Simulation summary

dissociation of InBr2I into InBrI and Br in the gas phase / ωB97M-V//ωB97X-D3(BJ) (remark: not checked against measurements) / bond dissociation energy D_0: 3.08 eV
gas-phase dissociation SiH2(iBu) → SiH2 + iBu / r2SCAN-D4//ωB97X-D3(BJ) (remark: not checked against measurements) / bond dissociation energy D_0: 2.77 eV
gas-phase dissociation ScEtCl2 → ScCl2 + C2H5 / B2GP-PLYP-D3(BJ)//ωB97X-D3(BJ) (remark: not checked against measurements) / bond dissociation energy D_0: 3.01 eV
gas-phase dissociation SiH2Et2 → SiHEt2 + H / CCSD(T)//ωB97X-D3(BJ) (remark: not checked against measurements) / bond dissociation energy D_0: 3.97 eV